DFT results

Formula  Case  Functional  Remark  Reaction threshold energy from thermochemistry at 0 K [eV]
the gas-phase dissociative electron attachment e⁻ + Zr(OH)4 → Zr(OH)3 + OH⁻  -  PBE0-D3(BJ)//ωB97X-D3(BJ)  not checked against measurements  3.65
gas-phase electron-impact dissociative ionization e + FeF₂ → FeF⁺ + F + 2e  -  PBE0-D3(BJ)//ωB97X-D3(BJ)  not checked against measurements  13.84
gas-phase dissociative electron attachment e⁻ + Al(tBu)2 → Al(tBu) + tBu⁻  -  ωB97M-V//ωB97X-D3(BJ)  not checked against measurements  1.37
IrO + H⁺ + 2e⁻ channel in the electron ionization of gas-phase Ir(O)H  -  PBE0-D3(BJ)//ωB97X-D3(BJ)  not checked against measurements; a ground state's spin is unsure  16.64
gas-phase negative ion formation via e⁻ + WF₄Cl → WF₃Cl + F⁻  -  CCSD(T)//ωB97X-D3(BJ)  not checked against measurements; a ground state's spin is unsure  1.41
gas-phase dissociative ionization e⁻ + SnH3(NMe2) → SnH2(NMe2) + H⁺ + 2 e⁻  -  r2SCAN-D4//ωB97X-D3(BJ)  not checked against measurements  16.39
gas-phase ion-pair formation e⁻ + CrO2HEt → Cr(O)HEt⁺ (rearranged) + O⁻ + e⁻  -  CCSD(T)//ωB97X-D3(BJ)  not checked against measurements; some of this molecule's thresholds have a large triples correction  11.13
WF₂Cl + F⁺ + 2e⁻ channel in the electron ionization of gas-phase WF₃Cl  -  CCSD(T)//ωB97X-D3(BJ)  not checked against measurements; a ground state's spin is unsure  22.47
the gas-phase dissociative ionization e⁻ + ZnCl(OEt) → Zn(OEt) + Cl⁺ + 2 e⁻  -  B2GP-PLYP-D3(BJ)//ωB97X-D3(BJ)  not checked against measurements  17.31
gas-phase dissociative ionization e⁻ + guan → (CH3)2NCNCH(CH3)2⁺ + NiPr + 2 e⁻  parent molecule: the neutral radical of the N,N'-diisopropyl-2-dimethylamidoguanidinato ligand  r2SCAN-D4//ωB97X-D3(BJ)  not checked against measurements  8.65
gas-phase electron-impact dissociative ionization e + SbOBr → SbO⁺ + Br + 2e  -  B2GP-PLYP-D3(BJ)//ωB97X-D3(BJ)  not checked against measurements  10.80
TaF₄(C₂H₄)⁻ + F dissociation channel of electron attachment to an isolated TaF₅(C₂H₄) molecule  -  PBE0-D3(BJ)//ωB97X-D3(BJ)  not checked against measurements  2.87
OH⁻ formation via Nb atom loss upon electron attachment to gas-phase Nb(OH)  -  PBE0-D3(BJ)//ωB97X-D3(BJ)  not checked against measurements  3.01
gas-phase dissociative ionization e⁻ + GeMe4 → GeMe3⁺ + CH3 + 2 e⁻  -  CCSD(T)//ωB97X-D3(BJ)  not checked against measurements  9.81
ion-pair production in the gas phase (e + Ru(C₂H₄)(CO) → CO⁺ + Ru(C₂H₄)⁻ + e)  -  ωB97M-V//ωB97X-D3(BJ)  not checked against measurements; a ground state's spin is unsure; spin-contaminated  15.49
the gas-phase dissociative electron attachment e⁻ + RhI2 → RhI + I⁻  -  B2GP-PLYP-D3(BJ)//ωB97X-D3(BJ)  not checked against measurements; a ground state's spin is unsure  -1.07